Computed values

SrCo2Al3 [Cmcm]
functional: r²SCAN
net spin moment: 0.00 μ_B/atom